Calculated properties

cubic boron monophosphide, substitutional Si on the B site (Si<sub>B</sub>), charge +1 by HSE -> direction-independent on-site spring constant k of silicon 24.1 eV/Å²